Compound, Space group, Functional, Magnetic moment per atom [Bohr magnetons per atom]
CaAg₈Zn₄, I4/mmm, r2SCAN meta-GGA, 0.00